DFT results

Q: What does DFT-PBEsol give for a 6-atom nickel nucleus on the clean α-Al2O3(0001) surface (not reacted with the substrate) (remark: the same calculation in r2SCAN+rVV10 missed its lab check; the flat form isn't level)?
A: The energy of the heaped or upright form less the flat-lying form is 0.52 eV.

Q: What does RPBE give for a 6-atom Mo cluster on TiN(111), with a full layer of NH in the places of the next N (unreacted with the surface) (remark: the same calculation in r2SCAN+rVV10 missed its lab check; rests on an intact structure that is metastable against reacting with the surface; an idealized termination)?
A: The energy of the heaped or upright form less the flat-lying form is -4.56 eV.

Task: estimate the rev-vdW-DF2 result for a 5-atom Cu nanocluster on β-Si3N4(10-10) whose surface holds 4.5 NH2 and 4.5 NH per nm² (not reacted with the substrate) (remark: the same calculation in r2SCAN+rVV10 missed its lab check).
Answer: energy of the heaped or upright form less the flat-lying form -0.08 eV

Q: What does DFT-PBEsol give for Ru_4/ZnO(10-10) (wurtzite, bare surface) (not reacted with the substrate) (remark: the same calculation in r2SCAN+rVV10 missed its lab check; its magnetic state differs between methods)?
A: The energy of the heaped or upright form less the flat-lying form is 0.39 eV.

Q: What does HSE06+D3(BJ)//r²SCAN+rVV10 give for a 6-atom ruthenium nucleus on the surface of monolayer WS2 (not reacted with the substrate) (remark: the same calculation in r2SCAN+rVV10 missed its lab check; the program warned about an electronic state; its magnetic state differs between methods; the flat form isn't level)?
A: The energy of the heaped or upright form less the flat-lying form is -2.05 eV.

Q: What does DFT-PBEsol give for the TaC(100)-supported Ru_3 cluster (bare support) (not reacted with the substrate) (remark: the same calculation in r2SCAN+rVV10 missed its lab check)?
A: The energy of the heaped or upright form less the flat-lying form is 2.19 eV.

Q: What does RPBE give for a 5-atom Ni cluster on Ta(110) (unreacted with the surface) (remark: the same calculation in r2SCAN+rVV10 missed its lab check)?
A: The energy of the heaped or upright form less the flat-lying form is 1.67 eV.

Task: estimate the r²SCAN+rVV10 result for the Ir_4 cluster on α-cristobalite SiO2(101) with 4.9 Si-CH3 groups per nm² (not reacted with the substrate) (remark: this method missed its lab check; rests on an intact structure that is metastable against reacting with the surface).
Answer: energy of the heaped or upright form less the flat-lying form -1.59 eV

Task: estimate the DFT-PBEsol result for a 3-atom Pd cluster on bare GaN(10-10) (unreacted with the surface) (remark: the same calculation in r2SCAN+rVV10 missed its lab check).
Answer: energy of the heaped or upright form less the flat-lying form 1.21 eV

Q: What does RPBE give for a 5-atom Ru cluster on bare WC(0001), ending in W (unreacted with the surface) (remark: the same calculation in r2SCAN+rVV10 missed its lab check)?
A: The energy of the heaped or upright form less the flat-lying form is 2.57 eV.

Task: estimate the DFT-PBEsol result for the GaAs(110)-supported Ag_4 cluster (bare support) (not reacted with the substrate) (remark: the same calculation in r2SCAN+rVV10 missed its lab check; the flat form isn't level).
Answer: energy of the heaped or upright form less the flat-lying form 1.13 eV

Task: estimate the HSE06+D3(BJ)//r²SCAN+rVV10 result for the AlN(10-10)-supported Au_4 cluster (bare support) (not reacted with the substrate) (remark: the same calculation in r2SCAN+rVV10 missed its lab check; a larger cell may hold a lower, longer shape).
Answer: energy of the heaped or upright form less the flat-lying form 0.26 eV

Q: What does DFT-PBEsol give for Mg ad-cluster of 6 atoms on W(110) (not reacted with the substrate) (remark: the same calculation in r2SCAN+rVV10 missed its lab check; a larger cell may hold a lower, longer shape)?
A: The energy of the heaped or upright form less the flat-lying form is 1.49 eV.

Q: What does DFT-PBEsol give for a 6-atom Cu cluster on bare β-Mo2N(001) (unreacted with the surface) (remark: the same calculation in r2SCAN+rVV10 missed its lab check; the heaped form may be barely stable, or a saddle; the flat form isn't level)?
A: The energy of the heaped or upright form less the flat-lying form is 1.64 eV.

Q: What does DFT-PBEsol give for a 4-atom Ag cluster on Cu(100) (unreacted with the surface) (remark: the same calculation in r2SCAN+rVV10 missed its lab check)?
A: The energy of the heaped or upright form less the flat-lying form is 0.93 eV.

Task: estimate the DFT-PBEsol result for a 2-atom Zn cluster on the bare m-HfO2(-111) surface (not reacted with the substrate) (remark: the same calculation in r2SCAN+rVV10 missed its lab check).
Answer: energy of the heaped or upright form less the flat-lying form 0.23 eV

Task: estimate the rev-vdW-DF2 result for a 2-atom Cu cluster on bare MgO(100) (unreacted with the surface) (remark: the same calculation in r2SCAN+rVV10 missed its lab check).
Answer: energy of the heaped or upright form less the flat-lying form -0.32 eV

Q: What does RPBE give for the IrO2(110)-supported Ir_4 cluster (bare support) (not reacted with the substrate) (remark: the same calculation in r2SCAN+rVV10 missed its lab check; may include a change of the surface itself; the thin slab distorts)?
A: The energy of the heaped or upright form less the flat-lying form is 0.25 eV.

Q: What does DFT-PBEsol give for Pt_4 on clean Ta-terminated θ-TaN(0001) (not reacted with the substrate) (remark: the same calculation in r2SCAN+rVV10 missed its lab check)?
A: The energy of the heaped or upright form less the flat-lying form is 2.42 eV.

Q: What does r²SCAN+rVV10 give for a 6-atom Rh cluster on bare ZrN(100) (unreacted with the surface) (remark: this method missed its lab check)?
A: The energy of the heaped or upright form less the flat-lying form is -0.55 eV.

Task: estimate the rev-vdW-DF2 result for a 4-atom Rh cluster on bare α-MoO3(010) (unreacted with the surface) (remark: the same calculation in r2SCAN+rVV10 missed its lab check; an atom lies within the surface).
Answer: energy of the heaped or upright form less the flat-lying form 0.08 eV

Q: What does r²SCAN+rVV10 give for a 5-atom Au cluster on Al(111) (unreacted with the surface) (remark: this method missed its lab check; a larger cell may hold a lower, longer shape)?
A: The energy of the heaped or upright form less the flat-lying form is 0.56 eV.

Q: What does r²SCAN+rVV10 give for a 2-atom Rh cluster on Ru(0001) (unreacted with the surface) (remark: this method missed its lab check)?
A: The energy of the heaped or upright form less the flat-lying form is 3.05 eV.

Q: What does DFT-PBEsol give for a 6-atom Rh cluster on bare TiC(100) (unreacted with the surface) (remark: the same calculation in r2SCAN+rVV10 missed its lab check; a larger cell may hold a lower, longer shape)?
A: The energy of the heaped or upright form less the flat-lying form is 1.13 eV.